formula, space group, functional, result
Zr4ON, No. 15, r2SCAN, bare Drude plasma energy 3.28 eV; lowest principal unscreened plasma frequency 2.44 eV; position of the lowest plasmon resonance 15.43 eV; localized surface plasmon resonance quality factor −ε_1/ε_2 at 633 nm 0.02; α_s (opaque sample) 42 %; light transmittance τ_v of a 10 nm layer 25 %
Ag3Au12Sb, No. 123, r2SCAN, bare Drude plasma energy 5.87 eV; lowest principal unscreened plasma frequency 5.55 eV; localized surface plasmon resonance quality factor −ε_1/ε_2 at 633 nm 1.9; α_s (opaque sample) 23 %; light transmittance τ_v of a 10 nm layer 41 %; hyperbolic bandwidth 0.00 eV
CoSn-type NiIn, -, r2SCAN, bare Drude plasma energy 5.17 eV; lowest principal unscreened plasma frequency 3.00 eV; position of the lowest plasmon resonance 12.22 eV; localized surface plasmon resonance quality factor −ε_1/ε_2 at 633 nm 0.34; α_s (opaque sample) 38 %; light transmittance τ_v of a 10 nm layer 33 %
MoNi3Pt3, No. 176, r2SCAN, bare Drude plasma energy 2.57 eV; lowest principal unscreened plasma frequency 2.47 eV; localized surface plasmon resonance quality factor −ε_1/ε_2 at 633 nm 0.29; α_s (opaque sample) 31 %; light transmittance τ_v of a 10 nm layer 13 %; hyperbolic bandwidth 0.00 eV
MgRh2Al3, No. 63, r2SCAN, bare Drude plasma energy 6.18 eV; lowest principal unscreened plasma frequency 5.28 eV; position of the lowest plasmon resonance 16.75 eV; localized surface plasmon resonance quality factor −ε_1/ε_2 at 633 nm 0.69; α_s (opaque sample) 38 %; light transmittance τ_v of a 10 nm layer 56 %
CoPd4Pt4, No. 139, r2SCAN, bare Drude plasma energy 5.81 eV; lowest principal unscreened plasma frequency 5.70 eV; localized surface plasmon resonance quality factor −ε_1/ε_2 at 633 nm 0.69; α_s (opaque sample) 26 %; light transmittance τ_v of a 10 nm layer 18 %; hyperbolic bandwidth 0.00 eV
V6Mo5Pd, No. 71, r2SCAN, bare Drude plasma energy 4.40 eV; lowest principal unscreened plasma frequency 4.17 eV; position of the lowest plasmon resonance 10.96 eV; localized surface plasmon resonance quality factor −ε_1/ε_2 at 633 nm 0.23; α_s (opaque sample) 32 %; light transmittance τ_v of a 10 nm layer 15 %
Li4Ir2GaSi, No. 115, r2SCAN, bare Drude plasma energy 6.47 eV; lowest principal unscreened plasma frequency 6.24 eV; position of the lowest plasmon resonance 17.76 eV; localized surface plasmon resonance quality factor −ε_1/ε_2 at 633 nm 0.65; α_s (opaque sample) 29 %; light transmittance τ_v of a 10 nm layer 30 %
BaSc4O6, No. 63, r2SCAN, bare Drude plasma energy 2.71 eV; lowest principal unscreened plasma frequency 1.56 eV; position of the lowest plasmon resonance 2.18 eV; width of the transparent region above the plasmon frequency 2.99 eV; localized surface plasmon resonance quality factor −ε_1/ε_2 at 633 nm 0.12; α_s (opaque sample) 59 %
AuCu3-type UGe3, -, r2SCAN, bare Drude plasma energy 5.27 eV; position of the lowest plasmon resonance 17.48 eV; localized surface plasmon resonance quality factor −ε_1/ε_2 at 633 nm 0.19; α_s (opaque sample) 33 %; light transmittance τ_v of a 10 nm layer 14 %; average interband dielectric loss factor ε″ over the 800–2500 nm band 47
Sc4GeCBi, No. 63, r2SCAN, bare Drude plasma energy 2.18 eV; lowest principal unscreened plasma frequency 2.11 eV; position of the lowest plasmon resonance 15.31 eV; α_s (opaque sample) 56 %; light transmittance τ_v of a 10 nm layer 29 %; hyperbolic bandwidth 0.00 eV
Rh2Ga3, No. 164, r2SCAN, bare Drude plasma energy 5.98 eV; lowest principal unscreened plasma frequency 5.39 eV; position of the lowest plasmon resonance 15.01 eV; α_s (opaque sample) 39 %; light transmittance τ_v of a 10 nm layer 32 %; hyperbolic bandwidth 0.00 eV
La2Cu4Sn3Ge, P-4m2, r2SCAN, bare Drude plasma energy 4.26 eV; lowest principal unscreened plasma frequency 3.63 eV; position of the lowest plasmon resonance 13.37 eV; localized surface plasmon resonance quality factor −ε_1/ε_2 at 633 nm 0.01; α_s (opaque sample) 42 %; light transmittance τ_v of a 10 nm layer 26 %
SrCuAuSn2, No. 119, r2SCAN, bare Drude plasma energy 5.53 eV; lowest principal unscreened plasma frequency 5.12 eV; position of the lowest plasmon resonance 12.28 eV; α_s (opaque sample) 43 %; light transmittance τ_v of a 10 nm layer 27 %; hyperbolic bandwidth 0.00 eV
Ti4Pd4Au, No. 139, r2SCAN, bare Drude plasma energy 2.79 eV; lowest principal unscreened plasma frequency 2.70 eV; position of the lowest plasmon resonance 10.58 eV; α_s (opaque sample) 42 %; light transmittance τ_v of a 10 nm layer 17 %; hyperbolic bandwidth 0.00 eV
CoPdSe4, P2/m, r²SCAN+rVV10, bare Drude plasma energy 3.74 eV; lowest principal unscreened plasma frequency 2.71 eV; position of the lowest plasmon resonance 5.97 eV; α_s (opaque sample) 43 %; light transmittance τ_v of a 10 nm layer 20 %; hyperbolic bandwidth 0.00 eV